Computed values

Crystal  Method  Remark  Result
interface between tungsten (110) and olivine-structured beryllium aluminate (101)  r²SCAN+rVV10 with HSE06 band edges  -  φ$_{Bn}$ 4.11 eV
P-6c2 BaTiSi$_{3}$O$_{9}$ (0001)/Cmc2$_{1}$ rubidium trisulfide (110) stack  r²SCAN+rVV10 with HSE06 band edges  -  VBM of BaTiSi$_{3}$O$_{9}$ relative to Rb$_{2}$S$_{3}$ -2.65 eV; CBM of BaTiSi$_{3}$O$_{9}$ relative to Rb$_{2}$S$_{3}$ 0.02 eV
gallium arsenide (001)–tantalum digermanide interface  r²SCAN with HSE06 band edges  this method failed a lab check: a barrier's change between two contacts on one III–V crystal; this method failed a lab check: a barrier's change between two nitrides or other such compounds on Si or Ge  φ$_{Bn}$ 0.62 eV; φ$_{Bp}$ 0.60 eV
P42/mnm RuO2(110) on Pnma Cr3C2(001)  r²SCAN+rVV10  -  work per unit area to separate the interface into two free surfaces 3.74 J/m2; closest atomic contact across the interface 1.68 Å; contact potential difference Φ(RuO$_{2}$) − Φ(Cr$_{3}$C$_{2}$) 0.72 eV